Calculated properties

zinc-blende GaP (F-43m), interstitial H, charge +1, C3v symmetry; PBEsol at r2SCAN's lattice; bond length H-P (at the defect, 64-site cell, one k-point): 1.437 Å